Simulation summary

According to r²SCAN+SOC, monoclinic Ag₆YMg [C2/m, monoclinic] has an electronic density of states near the Fermi level (within about 0.4 eV) of 0.369 states/eV per atom.
According to r²SCAN+rVV10, a Sn-on-Ga substitution (Sn_Ga) in orthorhombic Ga₂Ba₃Ge₂ [Immm, orthorhombic] (1 in 10) (remark: doubtful: it includes the strain energy of another functional's geometry) has a ΔE_sub of -0.1 eV.
At the HSE06 level, a neutral Na-on-Ag antisite defect (Na_Ag) in orthorhombic Ag₂Na₄PSb [Amm2, orthorhombic] (32-atom cell) shows a theoretical max. energy gap near EF of 0.938 eV and a theoretical gap between the highest occupied and lowest unoccupied levels of 0.938 eV.
According to optB88-vdW, a Ge-on-B substitution (Ge_B) (site 2 of 2) in triclinic ZnLiBO₃ [P1̄, triclinic] (1 in 8) (remark: doubtful: it includes the strain energy of another functional's geometry) has a ΔE_sub of 4.7 eV.
According to r2SCAN, the (10-10) surface of Zr3Rh2NiGa3 [P-62m] (12.3 Å film) has a γ_surf of 2.1 J m-2.
According to PBEsol, tetragonal Fe₂BaSe₄ [I4/m, tetragonal] (remark: not the ground state; doubtful) has an electronic density of states near the Fermi level (within about 0.4 eV) of 0.804 states/eV per atom.
According to r2SCAN, a neutral Zr-on-Ti antisite defect (Zr_Ti) (site 2 of 2) in monoclinic TiZrHfN₃ [P2/m, monoclinic] (24-atom cell) has a mean radial shift ⟨Δr⟩ of the defect's first neighbours (negative if inward) of 0.046 Å and a maximum host-atom displacement of 0.047 Å.
According to PET-OMAD-S (machine-learned potential), a neutral Sb monovacancy (V_Sb) (next to 1 Ga and 3 In) in orthorhombic GaIn₃Sb₄ [Pmm2, orthorhombic] (32-atom cell, from the pure elements) has an E_form of 2.2 eV.
At the r2SCAN level, FrRb2TaTe4 [I-42m] shows a formation energy per atom of -1.0 eV per atom.
At the r2SCAN level, a neutral Ru-on-Zr antisite defect (Ru_Zr) in hexagonal Ga₃RuZr₂ [P6₃/mmc, hexagonal] (36-atom cell) shows an electronic density of states near the Fermi level (within about 0.4 eV) of 0.534 states/eV per atom.
According to r²SCAN+SOC, a neutral Sb-on-Sc antisite defect (Sb_Sc) in tetragonal HfScSb [P4/nmm, tetragonal] (24-atom cell) has an electronic density of states near the Fermi level (within about 0.4 eV) of 0.768 states/eV per atom.
At the rev-vdW-DF2 level, Pd2Te [I4/mmm] shows an electronic density of states near the Fermi level (within about 0.2 eV) of 0.486 states/eV per atom and a Fermi-surface average of vF of 7.462 10⁵ m/s.
At the r2SCAN level, monoclinic GaLa₂Ag₃O₆ [C2/m, monoclinic] (remark: doubtful: the cell and its end members may not have kept one structure) shows an E_mix (ref. AgGaO₂ and AgLaO₂, both R3̄m) of 98.83 meV atom⁻¹.
At the HSE06 level, trigonal AlTaSi (0001) [P3₂12, trigonal] (9.0 Å film) (remark: doubtful) shows a work function of 4.0 eV.
According to r²SCAN+rVV10, the (010) surface of V6Mo2Mn [C2/m] (6.4 Å film) has a γ_surf of 3.2 J m-2.
According to PBEsol, monoclinic GaWSrO₅ [C2/c, monoclinic] has a Debye temperature from elastic constants of 366.4 K.
According to PBEsol, orthorhombic AlGaNAs (100) [Pmn2₁, orthorhombic] (5.2 Å film) has a γ_surf of 0.9 J m-2.
At the PBEsol level, tetragonal SnIrBaGe (100) [P4/nmm, tetragonal] (6.3 Å film) (remark: doubtful) shows an electronic density of states near the Fermi level (within about 0.2 eV) of 0.535 states/eV per atom.
At the r2SCAN level, Co8NiB2Si4 [I-42m] shows an electronic density of states near the Fermi level (within about 0.4 eV) of 0.776 states/eV per atom.
At the HSE06 level, trigonal Zr₃HfSb₂P₂ (112̄0) [P3m1, trigonal] (9.5 Å film) shows a work function of 4.0 eV.
According to r2SCAN, a neutral Ga vacancy in VPtGa [I4mm] (27-atom cell) has an electronic density of states near the Fermi level (within about 0.4 eV) of 0.507 states/eV per atom.
According to LDA, the (110) surface of Cu2HfS3 [C2/m] (10.8 Å film) (remark: doubtful: it includes the strain energy of another functional's geometry) has a γ_surf of 0.8 J m-2.
According to r²SCAN+rVV10, monoclinic Zn₆Fe₆Hf [C2/m, monoclinic] has an electronic density of states near the Fermi level (within about 0.4 eV) of 0.612 states/eV per atom, a spin polarisation of the electronic states near the Fermi level of -34.83 % and a maximum local spin moment of 2.685 μ_B.
At the r²SCAN+SOC level, a neutral Pb vacancy (6-fold site) in Pb2AsI [R3m] (28-atom cell) shows an electronic density of states near the Fermi level (within about 0.4 eV) of 0.300 states/eV per atom.